Calculated properties

rSCAN gives L12 LaPd3 (Pm-3m) a theoretical bandgap energy of 0.0 eV. When it is measured, the band gap is 0 eV (a metal, no gap).
HSE06@PBE gives rhombohedral AgCNO (R3m) (fixed NaNCO cell) a theoretical bandgap energy of 3.3 eV.
r2SCAN+D3(BJ)-ATM+SOC predicts that hexagonal GeLiY (P63mc) has a theoretical bandgap energy of 0.0 eV.
LDA gives rhombohedral AlBN2 (R3m) (under biaxial strain of -1% in the (11-20) plane) a theoretical bandgap energy of 3.0 eV.
PBEsol gives tetragonal AlN2Sc (P4/mmm) (uniaxially strained by -1% along [110]) a theoretical bandgap energy of 0.6 eV.
optB88-vdW gives CaPd2P2 (I4/mmm) (on the lattice of SrPd2P2) a theoretical bandgap energy of 0.0 eV. In the lab, unstrained CaPd2P2 (ThCr2Si2 type, I4/mmm) shows a band gap of 0 eV (a metal, no gap).
MS2 gives cubic AsB (P = 12 GPa) a theoretical bandgap energy of 1.4 eV. In the lab, AsB (F-43m) at ambient pressure shows a band gap of 1.8 eV (approximate value).
optB88-vdW gives rhombohedral CNNaO (R3m) (under biaxial strain of +2% in the (0001) plane) a theoretical bandgap energy of 4.4 eV.
HSE06@PBE gives α-AlLiO2 (R-3m) (uniaxially strained by -1.5% along [0001]) a theoretical bandgap energy of 8.3 eV.
SCAN gives rock salt CaS a theoretical bandgap energy of 2.8 eV. Experimentally, it has a band gap of 4.43 eV (NaCl type, single crystal, 2 K, indirect, X conduction band to Γ valence band).
GW (G0W0@PBE) predicts that Ga2AlP3 (P3m1) has a theoretical bandgap energy of 2.1 eV.
mBJ predicts that rhombohedral N2SiZn (R-3m) (under biaxial strain of +1% in the (11-20) plane) has a theoretical bandgap energy of 3.6 eV.